First-principles data

crystal  symmetry  case  method  result
TiVAl<sub>2</sub>  No. 123  (101)-oriented surface  r²SCAN  surface energy 1.97 J/m²
BeRh<sub>2</sub>O<sub>4</sub>  No. 62  temperature: 300, mass of: Rh, mass: 52.0  Boltzmann equation in r²SCAN+U, with Rh's mass set to 52  share of the lattice thermal conductivity that is tunnelling between modes at 300 K by the Boltzmann equation in r2SCAN+U, with one element's mass changed 0.52 %; share of the heat-carrying phonons' scattering that is by four-phonon collisions at 300 K by the Boltzmann equation in r2SCAN+U, with one element's mass changed 1.6 %; free path beyond which half of the heat is carried at 300 K by the Boltzmann equation in r2SCAN+U, with one element's mass changed 148.3 nm; lattice thermal conductivity along a at 300 K by the Boltzmann equation in r2SCAN+U, with one element's mass changed 68.72 W/(m K); lattice thermal conductivity along b at 300 K by the Boltzmann equation in r2SCAN+U, with one element's mass changed 80.98 W/(m K); lattice thermal conductivity along c at 300 K by the Boltzmann equation in r2SCAN+U, with one element's mass changed 75.16 W/(m K)
V<sub>5</sub>Cr  No. 65  -  r²SCAN+rVV10, from the optical spectrum  plasma energy of the free electrons 6.40 eV
MnCoB<sub>3</sub>  No. 63  -  r²SCAN  ratio of the second-greatest to the greatest of the three principal plasma energies 0.98; share of sunlight that a flat surface absorbs 45 %; transmittance of daylight through a film 10 nm thick 21 %; plasmonic quality −ε1/ε2 at 633 nm 0.00; reflectance at 633 nm 56 %; contrast of the reflectance between polarisations at 633 nm 0 points